{"compound": "α-quartz SiO2(0001) with a geminal-silanol density of 9.7 nm⁻², plus 0.7 HF/nm²", "system": "recoil ejection of SiF(OH) from the surface, single trajectory, recoil energy 18.82 eV, whole SiF(OH) group kicked along the outward surface normal, 2 Si–O bonds to the surface, group's Si atom 3.17 Å below the topmost atom, 1.44 nm² cell, 0 K", "method": "r2SCAN molecular dynamics", "remark": "may be off, as the trajectory didn't conserve energy well", "rise in potential energy 7.22 fs into the simulation [eV]": 2.61, "rise in potential energy 14.74 fs into the simulation [eV]": 5.82, "rise in potential energy 24.45 fs into the simulation [eV]": 8.80, "rise in potential energy 38.94 fs into the simulation [eV]": 11.76, "rise in potential energy 62.89 fs into the simulation [eV]": 12.32, "rise in potential energy 95.36 fs into the simulation [eV]": 13.31}
{"compound": "bare GaN(10-10) surface", "system": "recoil ejection of Ga from the surface, one trajectory with 10.3 eV imparted along the outward normal to Ga lying 0.26 Å below the uppermost atom and held to the surface by 3 Ga-N bonds, 0.99 nm² surface cell at 0 K", "method": "r2SCAN molecular dynamics", "rise in potential energy 9.87 fs into the simulation [eV]": 1.00, "rise in potential energy 21.14 fs into the simulation [eV]": 3.02, "rise in potential energy 34.19 fs into the simulation [eV]": 4.66, "rise in potential energy 46.35 fs into the simulation [eV]": 5.15, "rise in potential energy 62.44 fs into the simulation [eV]": 6.12, "rise in potential energy 79.28 fs into the simulation [eV]": 7.09}
{"compound": "clean amorphous Al2O3 surface", "system": "one impact of a neutral 50 eV Ar atom, normal incidence, impact parameters 0.79 Å to O (0.6 Å deep) and 0.88 Å to Al (1.2 Å deep), slab at 0 K, depth measured from the topmost host atom, positive inward", "method": "r2SCAN molecular dynamics", "remark": "one trajectory, not a mean; a learned potential made the glass", "rise in potential energy 198.9 fs into the simulation [eV]": 17.48}
{"compound": "(110)-oriented molybdenum with 10.7 × 10¹⁴ bromine atoms/cm² added to its bare surface", "system": "recoil ejection of Br from the surface, outermost Br atom with 1 Br-Mo bond to the surface, 2.502 eV recoil along the outward surface normal, 0.84 nm² cell, 0 K, single trajectory", "method": "r2SCAN molecular dynamics", "remark": "the fragment may still share charge with the slab where its flight was stopped", "rise in potential energy 23.08 fs into the simulation [eV]": 0.26, "rise in potential energy 43.15 fs into the simulation [eV]": 0.56, "rise in potential energy 69.83 fs into the simulation [eV]": 0.85, "rise in potential energy 100.22 fs into the simulation [eV]": 1.11, "rise in potential energy 128.87 fs into the simulation [eV]": 1.37, "rise in potential energy 164.87 fs into the simulation [eV]": 1.64}
{"compound": "amorphous HfO2 with 6.7 OH per nm², then with OH replaced by Br at 0.8 per nm²", "system": "recoil ejection of HfBr from the surface, single trajectory, recoil energy 15.79 eV, whole HfBr group kicked along the outward surface normal, 6 Hf–O bonds to the surface, group's Hf atom 2.37 Å below the topmost atom, 1.19 nm² cell, 0 K", "method": "r2SCAN molecular dynamics", "remark": "may be off, as the trajectory didn't conserve energy well; a learned potential made the glass", "rise in potential energy 16.3 fs into the simulation [eV]": 1.68, "rise in potential energy 32.8 fs into the simulation [eV]": 3.31, "rise in potential energy 50.8 fs into the simulation [eV]": 4.52, "rise in potential energy 70.3 fs into the simulation [eV]": 6.02, "rise in potential energy 91.3 fs into the simulation [eV]": 7.72, "rise in potential energy 118.3 fs into the simulation [eV]": 7.98}
{"compound": "Si0.5Ge0.5(100)-(2×1) with one H per dimer atom plus 1.6 additional O per nm²", "system": "recoil ejection of SiHO from the surface, Si at z_top − 1.36 Å (z_top = highest atom), SiHO kicked as one unit along the outward normal with its shared ligands, bonded to the surface via 2 Si-Ge and 1 O-Si, A = 1.22 nm², T = 0 K, 10.34 eV recoil, single trajectory", "method": "r2SCAN molecular dynamics", "rise in potential energy 93.61 fs into the simulation [eV]": 7.25, "rise in potential energy 115.81 fs into the simulation [eV]": 7.50}
{"compound": "initially bare Si(111), with adatoms and rest atoms (2×2), then modified (added H: 2.6 per nm²)", "system": "recoil ejection of SiH from the surface, SiH group with 3 Si–Si bonds to the solid and its Si at 2.86 Å below the outermost atom, launched as a whole with 8.937 eV along the outward normal, 1.54 nm² surface cell, T = 0 K, single trajectory", "method": "r2SCAN molecular dynamics", "rise in potential energy 107.41 fs into the simulation [eV]": 7.91}
{"compound": "amorphous Si2N2O surface with 1.7 nm⁻² NH2, 3.4 nm⁻² OH and 3.4 nm⁻² NH", "system": "recoil ejection of H from the surface, H atom 1.06 Å below the topmost atom, with 1 H-O bond to the surface, 7.368 eV recoil along the outward surface normal, 1.18 nm² cell, 0 K, single trajectory", "method": "r2SCAN molecular dynamics", "remark": "a learned potential made the glass", "rise in potential energy 1.45 fs into the simulation [eV]": 0.62, "rise in potential energy 3.05 fs into the simulation [eV]": 2.58, "rise in potential energy 5.04 fs into the simulation [eV]": 4.37, "rise in potential energy 9.26 fs into the simulation [eV]": 5.05, "rise in potential energy 21.58 fs into the simulation [eV]": 5.44}
{"compound": "(100) surface of TiN, initially bare, where 8.4 N per nm² are each replaced by 2 O", "system": "recoil ejection of TiO from the surface, one trajectory at a recoil energy of 12.57 eV, collective outward-normal kick to TiO including bridging ligands, 1 Ti-N, 3 Ti-O and 2 O-Ti surface bonds, Ti 2.55 Å below the highest atom, 0.71 nm² cell, 0 K", "method": "r2SCAN molecular dynamics", "rise in potential energy 8.77 fs into the simulation [eV]": 1.39, "rise in potential energy 18.26 fs into the simulation [eV]": 2.97, "rise in potential energy 28.79 fs into the simulation [eV]": 4.61, "rise in potential energy 41.56 fs into the simulation [eV]": 6.59, "rise in potential energy 54.63 fs into the simulation [eV]": 7.96, "rise in potential energy 74.28 fs into the simulation [eV]": 9.44}
{"compound": "(110)-oriented aluminum with 2.2 × 10¹⁴ chlorine atoms/cm² added to its bare surface", "system": "recoil ejection of Cl from the surface, outermost Cl atom with 1 Cl-Al bond to the surface, 5.266 eV recoil along the outward surface normal, 0.90 nm² cell, 0 K, single trajectory", "method": "r2SCAN molecular dynamics", "rise in potential energy 9.96 fs into the simulation [eV]": 0.79, "rise in potential energy 21.62 fs into the simulation [eV]": 1.75, "rise in potential energy 35.15 fs into the simulation [eV]": 2.51, "rise in potential energy 48.12 fs into the simulation [eV]": 3.03, "rise in potential energy 65.86 fs into the simulation [eV]": 3.56, "rise in potential energy 82.27 fs into the simulation [eV]": 3.87}
{"compound": "monolayer of WSe2", "system": "one impact of a neutral 25 eV Kr atom, incident along the normal, aimed at a point 0.1 Å from the highest W atom, on a line that passes 1.84 Å from Se at the top and 1.87 Å from Se at the top, slab at 0 K, depths below the host's highest atom, negative above it", "method": "r2SCAN molecular dynamics", "remark": "one trajectory, not a mean", "rise in potential energy 689.7 fs into the simulation [eV]": 8.73}
{"compound": "clean Ge(100)-p(2×2) buckled-dimer surface after addition of 1.6 Br atoms per nm²", "system": "recoil ejection of GeBr from the surface, GeBr group with 3 Ge–Ge bonds to the solid and its Ge at 2.18 Å below the outermost atom, launched as a whole with 6.775 eV along the outward normal, 1.28 nm² surface cell, T = 0 K, single trajectory", "method": "r2SCAN molecular dynamics", "rise in potential energy 214.81 fs into the simulation [eV]": 5.10, "rise in potential energy 286.25 fs into the simulation [eV]": 5.13}
{"compound": "hydroxylated monoclinic ZrO2(001), with 7.5 bridging OH per nm²", "system": "recoil ejection of OH from the surface, kick along the outward normal to the group OH as a whole, which has 2 O-Zr bonds to the surface and whose O lies 0.48 Å below the highest atom, 1.07 nm² cell at 0 K, one trajectory after a recoil of 7.275 eV", "method": "r2SCAN molecular dynamics", "rise in potential energy 6.06 fs into the simulation [eV]": 0.98, "rise in potential energy 12.74 fs into the simulation [eV]": 2.43, "rise in potential energy 20.37 fs into the simulation [eV]": 3.51, "rise in potential energy 27.59 fs into the simulation [eV]": 4.23, "rise in potential energy 38.09 fs into the simulation [eV]": 4.91, "rise in potential energy 49.99 fs into the simulation [eV]": 5.27}
{"compound": "bare Co(0001) surface", "system": "recoil ejection of Co from the surface, PKA: outermost Co, 9 Co-Co bonds to the surface, recoil energy 8.514 eV at polar angle 50° from the outward normal, random unblocked azimuth, 0.63 nm² cell, 0 K, single MD trajectory", "method": "r2SCAN molecular dynamics", "rise in potential energy 15.34 fs into the simulation [eV]": 1.38, "rise in potential energy 31.28 fs into the simulation [eV]": 2.32, "rise in potential energy 43.98 fs into the simulation [eV]": 2.59, "rise in potential energy 57.28 fs into the simulation [eV]": 3.50, "rise in potential energy 74.25 fs into the simulation [eV]": 4.38, "rise in potential energy 93.28 fs into the simulation [eV]": 5.08}
{"compound": "fluorinated bixbyite In2O3(111), with 3.4 bridging F per nm²", "system": "recoil ejection of O from the surface, kick along the outward normal to the O atom, which has 3 O-In bonds to the surface and lies 0.63 Å below the highest atom, 1.78 nm² cell at 0 K, one trajectory after a recoil of 6.958 eV", "method": "r2SCAN molecular dynamics", "rise in potential energy 5.99 fs into the simulation [eV]": 0.87, "rise in potential energy 12.8 fs into the simulation [eV]": 2.97, "rise in potential energy 20.12 fs into the simulation [eV]": 4.60, "rise in potential energy 31.84 fs into the simulation [eV]": 5.37, "rise in potential energy 46.86 fs into the simulation [eV]": 5.92, "rise in potential energy 67.73 fs into the simulation [eV]": 6.12}
{"compound": "reconstructed β-Si3N4(0001) surface, free of adsorbates", "system": "one impact of a neutral 35 eV Ar atom, normal incidence, impact parameters 1.78 Å to N (0.8 Å deep) and 0.46 Å to Si (1.9 Å deep), slab at 0 K, depth measured from the topmost host atom, positive inward", "method": "r2SCAN molecular dynamics", "remark": "one trajectory, not a mean", "rise in potential energy 34.5 fs into the simulation [eV]": 16.24, "rise in potential energy 51.3 fs into the simulation [eV]": 22.24, "rise in potential energy 68.5 fs into the simulation [eV]": 19.68, "rise in potential energy 84.7 fs into the simulation [eV]": 19.40, "rise in potential energy 115 fs into the simulation [eV]": 13.32, "rise in potential energy 130.1 fs into the simulation [eV]": 11.32}